Formula & Space group & System & Method & Remark & Defect formation enthalpy ΔH$_{f}$ [eV] \\
\hline
YRhBi2 & P4/nmm & neutral Y vacancy, 32-atom cell, from the pure elements & SevenNet-0 (machine-learned potential) & - & 2.72 \\
NiAgIn$_{4}$ & P4/mmm, tetragonal & neutral indium-on-nickel antisite, 24-atom cell, from the pure elements & SevenNet-0 (machine-learned potential) & doubtful: the cell, or its vacuum, may be too small for this result & 1.05 \\
Pt$_{5}$Zn$_{3}$ & Cmmm, orthorhombic & neutral zinc-on-platinum antisite (site 1 of 3), 32-atom cell, Pt-rich & MACE-MPA-0 (machine-learned potential) & - & 0.39 \\
Mg$_{2}$Zn$_{4}$S$_{5}$Se & Cm, monoclinic & neutral magnesium monovacancy (site 1 of 2), 36-atom cell, from the pure elements & SevenNet-0 (machine-learned potential) & - & 4.31 \\